Calculated properties

Q: What does B3LYP-D4/C-PCM with 12 explicit outer waters give for [Ga(NO3)(H2O)5]2+ (solvent: water) (octahedral, singlet, ligand bound by 1 O; ligand, in any protonation state: nitrate)?
A: The dav(Ga–O_ligand) is 2.064 angstrom, the average Ga–OH₂ bond length is 1.989 angstrom, the count of donated hydrogen bonds to outer-sphere water is 9 and the hydrogen-bond number NHB (donor: outer waters, acceptor: solute) is 1.